First-principles data

Formula & Symmetry & System & Functional & Remark & Result \\
\hline
m-hafnium oxide & - & hafnium-site rhodium, charge +2, spin 3/2, about C1 symmetry, nucleus: O with 1 Rh at 2.13 Å and 3 Hf at 2.20 to 2.45 Å, 2.13 Å from the atom with the most spin & HSE06 & a lower, rearranged state exists & PAW-sphere p spin population of the atom 0.055 electrons \\
a single Pt adatom on Ru(0001) under 1.5% of biaxial tension & - & - & r2SCAN+rVV10 & - & nearest-neighbour distance to Ru at the preferred adsorption site 2.51 Å; perpendicular height over the clean surface's highest atom, in the most favorable site 1.84 Å; Bader charge in the most favourable adsorption site -0.42 e; adatom spin moment magnitude (Hirshfeld) at the preferred adsorption site 0.00 μB; energy in the hcp hollow less that in the fcc hollow -0.337 eV \\
pristine NiSi(010) in the Pnma setting with b as the smallest lattice parameter & - & N atom (bonded to 2 C and Ta, and to Si of the surface) of intact adsorbed Ta(NtBu)(NEt2)3, coverage 0.44 per nm² & r2SCAN on r2SCAN+rVV10 geometries & the thin slab distorts; the surface is metastable, as it has a lower form & Bader atomic charge q(N) in the electronic ground state -1.47 e; Bader charge of N with the core hole (hole charge included) -1.30 e; adsorbate's uptake of Bader electrons in response to core ionisation (overstates the charge transfer) 0.45 \\
gaseous PtBr & - & name: platinum monobromide & binary-encounter-Bethe (BEB) theory on G0W0 levels//ωB97X-D3(BJ) & not checked against measurements & Maxwellian electron-impact ionization rate coefficient at Te = 2 eV 6.4e-16 m³/s; Maxwellian electron-impact ionization rate coefficient at Te = 3 eV 4.4e-15 m³/s; Maxwellian electron-impact ionization rate coefficient at Te = 5 eV 2.4e-14 m³/s; Maxwellian electron-impact ionization rate coefficient at Te = 10 eV 1e-13 m³/s \\
Ge (Fd-3m) with Mg on 0.781% of the Ge sites (3.4×10²⁰ cm⁻³) & - & periodic array of neutral dopants, at the undoped r2SCAN lattice, no spin-orbit coupling, conduction band edge taken at L & LAK on r2SCAN geometries & not checked against measurements & valence-band shift ΔEv relative to the undoped crystal, aligned at the host cores 0.154 eV; Bloch spectral weight of the VB edge 80 %; VBM weight on Mg 1.4 %; EC(doped) − EC(undoped) with the host cores aligned 0.037 eV; unfolded spectral weight of the conduction band minimum 95 %; fraction of the conduction band edge state on magnesium 0.0 % \\
ZnCl2(g) + (CH3)2NNH2(g) → Zn(CH3N(CH3)NH)Cl(g) + HCl(g) & - & - & collision-limit rate theory on ωB97M-V//ωB97X-D3(BJ) & this method missed its lab check on rates; no saddle was found, and the real rate may be far lower & log10 of an upper limit on the rate constant (cm³ molecule⁻¹ s⁻¹) at 100 °C in the high-pressure limit -24.3; log10 of an upper limit on the rate constant (cm³ molecule⁻¹ s⁻¹) at 200 °C in the high-pressure limit -21.1; log10 of an upper limit on the rate constant (cm³ molecule⁻¹ s⁻¹) at 300 °C in the high-pressure limit -19.1; log10 of an upper limit on the rate constant (cm³ molecule⁻¹ s⁻¹) at 400 °C in the high-pressure limit -17.6 \\
TiAl & P4/mmm & He migration by the interstitial mechanism, at the highest saddle for diffusion in three dimensions, He next to 1 Ti and 2 Al & r2SCAN & run without spin, though r2SCAN would give the crystal moments & shortest He-Ti interatomic distance 1.70 Å; shortest He-Al interatomic distance 2.05 Å; distance from He to the nearest ideal Ti lattice site 1.38 Å; site-to-site distance d for the He jump 1.65 Å \\
C dangling bond (backed by three Si, a C adatom over a second-layer C) with B in place of the C near the interface of SiO2 on the polar faces of 4H-SiC & - & 0.4 Å into the amorphous SiO2 from interface 1, the Si face, (0001), of 4H-SiC against SiO2 & TASK & one site in one model; one charge is only metastable; the same calculation in HSE06 missed its lab check & Et − Ev (+2/+1), 4H-SiC -0.58 eV; Et − Ev (+2/0), 4H-SiC -0.46 eV; Et − Ev (+1/0), 4H-SiC -0.34 eV; Et − Ev (0/-1), 4H-SiC 3.58 eV \\
clean Pd(111) & - & surface Pd atom (bonded to 9 Pd, and to Al of the adsorbate; level with the adsorbate-free surface's top heavy atom; one of 2 alike) beside the adsorbed product of the step AlMe3 → AlMe2* + Me*, coverage 0.95 per nm² & RPBE ΔSCF on r2SCAN+rVV10 geometries & its lab check passed, but had no case like this; the product may have lower forms & EB(Pd 3d5/2) (EF = 0, calibrated to one experimental line) 335.39 eV; ΔBE(Pd 3d5/2) vs. the substrate peak 0.30 eV \\
hydroxylated bixbyite Y2O3(111), with 3.1 bridging OH per nm² & - & Cl atom (in Cl3Ti; bonded to Ti, and to 2 Y of the surface; one of 2 alike) of the adsorbed product of the step O-H* + TiCl4 → O-TiCl3* + HCl, coverage 0.52 per nm² & PBEsol ΔSCF on r2SCAN+rVV10 geometries & not checked against measurements; the product may have lower forms & Cl 2p3/2 binding energy minus that of Cl bonded to Ti in gaseous TiCl4 -3.29 eV \\
a-In–Ga–Zn–O with cation ratio In:Ga:Zn = 3:1:1 & - & hydroxyl's O at interstitial H (charge +1) & LAK with a full core hole on r2SCAN geometries & such values missed their lab check; a learned potential made the glass; some sites aren't minima in HSE06; some sites include a lasting rearrangement of the glass & E_onset(defect) − E_onset(defect-free) for the O K edge of the same atom, averaged over 32 sites 1.98 eV; displacement of the oxygen K-edge absorption threshold energy from the same atom's defect-free value, minimum over 32 sites 1.02 eV; ΔE_onset (O K-edge XAS, same atom with defect minus without, max over 32 sites) 2.47 eV; 1σ scatter of the energy shift of the O K-edge XAS onset over 32 sites 0.36 eV; shift in the O K-edge absorption threshold from that of the same atom with no defect, average of the 5 sites with bonds to 2 indium and 1 zinc atoms 2.01 eV; O K-edge XAS onset shift versus the same atom in the defect-free cell, averaged over 13 sites with 3 In neighbours 2.06 eV \\
Rh(111) slab, initially bare, with Br surface coverage of 8.0 atoms per square nanometre & - & reaction 1/2 Br2(g) → Br(surface), 0.75 nm² cell & rev-vdW-DF2//r2SCAN+rVV10 & r2SCAN+rVV10 missed its lab check; r2SCAN+rVV10's magnetism here may be an artefact & avg. reaction energy, zero to current coverage -1.62 eV; average reaction energy from 5.4 per nm² to this coverage -0.68 eV \\
α-cristobalite SiO2(101) with 4.9 single silanols per nm² & - & band of the Hf-N stretch of N bonded to two C and Hf (mixed with the rock of CH3 bonded to N; symmetric N-C stretch of CH3 bonded to N; the higher in wavenumber of 2 such; one mode per cell) at the reacting site before the step O-Hf(C5H5)(NMe2)2* → O-HfH(C5H5)(NMe2)* + MeN=CH2 (earlier: HfCp(NMe2)3 binds at O-H and loses NMe2 as HNMe2), 1.6 nm² cell & r2SCAN+rVV10 & not checked against measurements & IR intensity per cell from the dynamic dipole normal to the surface 0.1 km/mol \\
β-Ga2O3 & C2/m & Ca on Ga's site next to Zn on Ga's site, charge -1, spin 1/2, on the Ga site with 4 O at a mean 1.84 Å and the Ga site with 6 O at a mean 2.00 Å, about C1 symmetry, nucleus: Ga with 4 O at 1.83 to 1.87 Å, 3.38 Å from the atom with the most spin & HSE06 & - & nuclear quadrupole coupling constant (NQCC) of gallium-69 -18.1 MHz; ηQ 0.50; atomic spin population (Voronoi partitioning) -0.002 electrons; integrated s spin density inside the atomic PAW sphere -0.001 electrons; PAW-sphere p spin population of the atom -0.002 electrons; d contribution to the site's PAW-sphere spin magnetisation 0.001 electrons \\
Re_1/α-Al2O3(0001) (adatom on the bare support) & - & - & transition-state theory on HSE06//r2SCAN+rVV10 with r2SCAN+rVV10's prefactor & the same calculation in r2SCAN+rVV10 missed its lab check on barriers & adatom hop rate per path along the easy diffusion direction at 25 °C 9.2e+08 s⁻¹; adatom hop rate per path along the easy diffusion direction at 100 °C 4.1e+09 s⁻¹; adatom hop rate per path along the easy diffusion direction at 250 °C 2.2e+10 s⁻¹; adatom hop rate per path along the easy diffusion direction at 400 °C 5.7e+10 s⁻¹ \\
4H-SiC & P63mc & vanadium (V, which isn't a vacancy) on Si's site next to interstitial H, on the quasi-cubic site of Si, net spin 0 μB at charge +2 and 1 μB at charge +1 & DD-r2SCAN & - & (2+/1+) charge transition level above the VBM 0.78 eV; (2+/1+) charge transition level below the CBM 2.73 eV \\
Ga-Zn-O in the amorphous phase (Ga:Zn at. ratio 2:1) & - & O atom (bonded to 2 Ga and 1 Zn at 1.83 to 1.91 Å), defect-free, quenched sample 6 & LAK on r2SCAN geometries & such values missed their lab check; a learned potential made the glass & ¹⁷O C_Q 5.08 MHz \\
Pd2Si & P-62m & Au on Pd's site, the lowest of the inequivalent sites, rich limits set by the pure elements or spontaneous vacancies, ignoring other compounds & optB86b-vdW on r2SCAN geometries & not checked against measurements & Au impurity formation energy in the Pd-rich limit, referenced to bulk Au 0.89 eV; Au impurity formation energy in the Si-rich limit, referenced to bulk Au -0.12 eV \\
bare Pt(111) & - & ordered monolayer of the thiol C10H5F17S (R-SH → RS* + ½ H2, R = 1H,1H,2H,2H-perfluorodecyl) & r2SCAN+rVV10 on rev-vdW-DF2 geometries & this kind of calculation missed its lab check & energetically most favorable coverage on a per-molecule basis (out of 2.5, 3 and 3.75) 2.50 molecules/nm² \\
bilayer of GaSe-type Ga2SeTe (Se-Ga-Ga-Te from the bottom) in AbbA CbbC stacking & - & sites lettered from the bottom, anions in capitals & HSE06-D3(BJ) on r2SCAN+rVV10 geometries & not checked against measurements; sensitive to the layer spacing, which this method didn't relax & E_rel vs. AbbA BaaB stacking -6.96 meV per unit cell \\
free-standing (-111) slab of monoclinic (P21/c) ZrO2 with 6 cation layers & - & with 2 H2O taken up on each face, doped with 2 N for O and 1 O vacancy per 44 Å² cell, dopants in the middle layers & r2SCAN on r2SCAN+rVV10 geometries & not checked against measurements; sensitive to the arrangement of H & absolute value of the change in the vacuum potential jump on dopant incorporation 0.23 eV \\
aluminum nitride & P63mc & O interstitial at a threading edge dislocation, Burgers vector 1/3⟨11-20⟩, line along [0001], glide plane (1-100), core structure: 4 ring, one defect per 10.0 Å of line & HSE06 on r2SCAN geometries & not checked against measurements & most stable charge state at the dislocation core with the Fermi level at mid-gap -1 e; ground-state charge of the defect in bulk material away from the dislocation, EF at the middle of the band gap 0.00 e; +1/-1 charge-state transition energy at the dislocation core, referenced to the bulk valence band edge 2.29 eV; charge transition level ε(+3/+2) in the bulk, relative to the VBM 0.32 eV; charge transition level ε(+2/0) in the bulk, relative to the VBM 1.78 eV; charge transition level ε(0/-2) in the bulk, relative to the VBM 3.32 eV \\
aqueous [CeF3(OH)(H2O)2]⁻ & - & roughly octahedral, doublet & B3LYP-D4/C-PCM with no outer waters & - & d(O–H) of the most positively charged hydrogen 0.969 Å; ZPE 162.7 kJ/mol; CN(Ce) 6 \\
bare diamond(100) with an (2×1) reconstruction of symmetric dimers & - & C atom (in C5H7O2; bonded to O and 2 C, and to C of the surface) of reacted acetylacetone (enol) (split into C5H7O2 (on C) and H (on C)), coverage 0.99 per nm² & HSE06 ΔSCF on r2SCAN+rVV10 geometries & other products may be lower & C 1s core ionization energy (relative to the vacuum level of the surface with no adsorbate, calibrated using one experimental peak) 292.02 eV; ΔBE(C 1s) vs. the substrate peak 1.02 eV \\